First-principles data

## GaAl₂N₃ (gallium aluminum nitride) (Imm2), under 12 GPa pressure
r2SCAN meta-GGA results
a: 3.068 angstrom
b-axis length: 9.201 angstrom
lattice parameter c: 4.333 angstrom
crystal density: 4.499 g/cc
mean NN distance: 1.864 angstrom
minimum distance from N to its nearest neighbors: 1.852 angstrom